{"formula": "tetragonal CsZn4P3", "sg": "P4/mmm", "xc": "r2SCAN", "avg. Bader vol. (Cs) [Å3]": 35.5, "avg. Bader vol. (Zn) [Å3]": 13.8, "avg. Bader vol. (P) [Å3]": 27.0}
{"formula": "orthorhombic IrZn5", "sg": "Cmmm", "xc": "r2SCAN", "avg. Bader vol. (Ir) [Å3]": 19.8, "avg. Bader vol. (Zn) [Å3]": 12.6}
{"formula": "trigonal Cs3AcU2S9", "sg": "P-3m1", "xc": "r2SCAN+rVV10", "avg. Bader vol. (Cs) [Å3]": 36.7, "avg. Bader vol. (Ac) [Å3]": 24.4, "avg. Bader vol. (U) [Å3]": 17.5, "avg. Bader vol. (S) [Å3]": 32.0}
{"formula": "monoclinic K3Ce(PO4)2", "sg": "P2_1/m", "xc": "r2SCAN+U", "avg. Bader vol. (K) [Å3]": 18.2, "avg. Bader vol. (Ce) [Å3]": 17.4, "avg. Bader vol. (P) [Å3]": 2.8, "avg. Bader vol. (O) [Å3]": 15.7}